Calculations on Nb2Ru3In2 (R-3m) with r2SCAN yield an electronic density of states at the Fermi level N(E_F) of 0.39 per eV per atom.
With r²SCAN shifted to the HSE06 gap, we obtain for Ba3Pa2As2O5 (I4/mmm) a long-wavelength limit of the optical refractive index n_∞ of 2.47, an electronic contribution to the dielectric constant of 6.11, a n at 589 nm of 2.91, a long-wavelength birefringence of 0.258, an optical birefringence at 589 nm of 0.370 and a direct absorption edge (α = 1 μm⁻¹) of 2.13 eV.
Calculations on C8H9N3O2S2 (P-1) with r²SCAN+rVV10 yield a shear modulus G of 6.9 GPa, an elastic modulus of 18.0 GPa, a ν of 0.30, a D_calc of 1.70 g/cm3, a bulk modulus of 14.2 GPa and an elastic anisotropy index Aᵁ of 2.2.
With r²SCAN+U+rVV10, we obtain for Fe2AuBr8 (C2/m) a m_h* (∥ b) of 3.0 m₀, a m_h* along [10−1] of 9.6 m₀ and a hole effective mass at 23° from the normal to the ab plane of 32 m₀.
Calculations on YRhSbO (P4/nmm) with r2SCAN yield a V/N of 18.3 A^3/atom.
Calculations on CaLa2ScTe4 (P2/m) with r²SCAN+rVV10 yield a Fermi-level DOS projected onto Ca 3d orbitals (per eV per Ca atom) of 0.26, a Fermi-level DOS projected onto La 5d orbitals (per eV per La atom) of 1.07, a Fermi-level DOS projected onto La 4f orbitals (per eV per La atom) of 0.20, a Fermi-level DOS projected onto Sc 3d orbitals (per eV per Sc atom) of 1.36, a Fermi-level DOS projected onto Te 5s orbitals (per eV per Te atom) of 0.004 and a Fermi-level DOS projected onto Te 5p orbitals (per eV per Te atom) of 0.071.
With r²SCAN+rVV10, we obtain for LiPbSmCl6 (P-31c) a nearest-neighbour Li–Cl distance of 2.57 angstrom, a nearest-neighbour Sm–Cl distance of 2.70 angstrom and a nearest-neighbour Pb–Cl distance of 2.89 angstrom.
With r²SCAN+rVV10, we obtain for PbGe2Br6 (C2/m) a hole effective mass at 8° from the a axis of 1.2 m₀, a hole effective mass at 8° from the normal to the ab plane of 1.9 m₀ and a m_h* (∥ b) of 2.2 m₀.
Calculations on BaMgIn2Ga (I-4m2) with r2SCAN yield a magnitude of the Mg quadrupole coupling constant of 6.81 MHz, a highest nuclear quadrupole resonance frequency of magnesium of 2.04 MHz, a main component V_zz of the EFG tensor at In of -5.64 ×10²¹ V/m², a quadrupole asymmetry parameter for indium of 0.81, a magnitude of the In quadrupole coupling constant of 105 MHz and a highest nuclear quadrupole resonance frequency of indium of 16.6 MHz.
With r2SCAN, we obtain for FeRh5Cu2 (I4/mmm) an E_form of -0.01 eV atom⁻¹.
Calculations on CsRbAt2O6 (Pm) with r2SCAN yield a hole effective mass at 3° from the c axis of 0.38 m₀, a hole effective mass at 3° from the normal to the bc plane of 0.45 m₀ and a m_h* (∥ b) of 0.54 m₀.
With r²SCAN shifted to the HSE06 gap, we obtain for Sr3ReH7 (P6_3/mmc) a computed absorption onset energy minus bandgap of 0.37 eV, a direct absorption edge (α = 10 μm⁻¹) of 3.60 eV, a 589 nm absorption coefficient due to k-conserving transitions of 1.1 per μm and a limiting efficiency of a 0.5-micrometre-thick solar cell based on the direct absorption spectrum of 16.9 %.